Computed values

GaN, defect pair of Li substituting for Ga and interstitial H, +1 charge state, spin-1, near-Cs symmetry
functional: DD-PBE0 on HSE06 geometries
net spin on all the Ga atoms: -0.04 electrons
net spin on all the H atoms: 0.01 electrons
net spin on all the Li atoms: 0.07 electrons
net spin on all the N atoms: 1.97 electrons

GaP, defect pair of Te substituting for P and a Ga vacancy defect, q = +1, S = 3/2, approximately C_3v symmetry
functional: HSE
remark: the ground state is unsure
net spin on all the Ga atoms: 0.25 electrons
net spin on all the P atoms: 2.59 electrons
net spin on all the Te atoms: 0.15 electrons